DFT results

SiO2 (P1), beryllium on the silicon site (site 2 of 4), 1 out of 8 | r2SCAN | reflectance at 589 nm: 2.627 % | refractive index at 589 nm: 1.298 | extinction coefficient at 589 nm: 0.227 | refractive index at 193 nm: 1.479 | extinction coefficient at 193 nm: 0.015
Zr2TiFe2Cu (I4/mmm) | PBEsol | reflectance at 589 nm: 56.49 % | refractive index at 589 nm: 3.506 | extinction coefficient at 589 nm: 3.454 | refractive index at 193 nm: 0.955 | extinction coefficient at 193 nm: 2.476
MoGe2 (P6222) | rSCAN | reflectance at 589 nm: 55.37 % | extinction coefficient at 589 nm: 2.833 | refractive index at 193 nm: 2.062 | extinction coefficient at 193 nm: 3.584
Zr2TiO4 (Fmmm) | PBEsol | reflectance at 589 nm: 65.23 % | refractive index at 589 nm: 2.138 | refractive index at 193 nm: 2.318 | extinction coefficient at 193 nm: 0.653
Cd3SbBr3 (Pm-3m) | r2SCAN | reflectance at 589 nm: 26.60 % | refractive index at 589 nm: 2.868 | extinction coefficient at 589 nm: 0.817 | refractive index at 193 nm: 1.468 | extinction coefficient at 193 nm: 1.145
In2MnMoO6 (R3) | r2SCAN | reflectance at 589 nm: 11.29 % | refractive index at 589 nm: 1.999 | extinction coefficient at 589 nm: 0.140 | refractive index at 193 nm: 2.153 | extinction coefficient at 193 nm: 1.039
ordered SnGe0.5Si1.5C (Pm) | PBEsol | reflectance at 589 nm: 45.42 % | refractive index at 589 nm: 4.349 | extinction coefficient at 589 nm: 1.805 | refractive index at 193 nm: 1.038 | extinction coefficient at 193 nm: 2.565
ZrNH (P4/nmm) | PBEsol | reflectance at 589 nm: 33.38 % | refractive index at 589 nm: 3.688 | extinction coefficient at 589 nm: 0.411 | refractive index at 193 nm: 2.228 | extinction coefficient at 193 nm: 1.907
ordered Cu2GeTe2.5Se0.5 (P1) | PBEsol | reflectance at 589 nm: 38.57 % | refractive index at 589 nm: 3.385 | extinction coefficient at 589 nm: 1.677 | refractive index at 193 nm: 1.605 | extinction coefficient at 193 nm: 2.348
PdCuSn (P4/nmm) | PBEsol | reflectance at 589 nm: 74.72 % | refractive index at 589 nm: 1.018 | extinction coefficient at 589 nm: 3.470 | extinction coefficient at 193 nm: 1.940
Ru3Pt5Al8 (Pm-3m) | r2SCAN (remark: doubtful) | reflectance at 589 nm: 46.50 % | extinction coefficient at 589 nm: 2.543
MgIn5O8 (F-43m) | PBEsol | reflectance at 589 nm: 2.924 % | refractive index at 589 nm: 1.364 | extinction coefficient at 589 nm: 0.178 | refractive index at 193 nm: 2.106 | extinction coefficient at 193 nm: 0.937